1. N_O point defect close to the interface of amorphous Al2O3 on amorphous InGa3Zn2O8, 2.5 Å into the amorphous InGa3Zn2O8 from interface 1: HISS (remark: one site in one model; a metastable level in HSE06; the glass itself may hold the carrier; includes a wider rearrangement of the stack; an unsure charge correction; the same calculation in HSE06 missed its lab check) transition level above valence band of amorphous InGa3Zn2O8 (+5/+4) 3.04 eV, transition level above valence band of amorphous InGa3Zn2O8 (+4/+3) 3.19 eV, transition level above valence band of amorphous InGa3Zn2O8 (+2/+1) 2.97 eV
2. C_O point defect close to the interface of amorphous HfO2 on amorphous InGa3Zn2O8, 6.8 Å into the amorphous InGa3Zn2O8 from interface 2: r2SCAN (remark: one site in one model; one charge is only metastable; the glass itself may hold the carrier; the defect moves or rebonds away from this site; includes a wider rearrangement of the stack; an unsure charge correction; the same calculation in HSE06 missed its lab check) transition level above valence band of amorphous InGa3Zn2O8 (+6/-2) 2.01 eV